* Cu2ZnO4 [I41/amd]: PBEsol ΔHf -0.76 eV atom⁻¹
* In5N3As2 [No. 166]: PBEsol ΔHf 0.24 eV atom⁻¹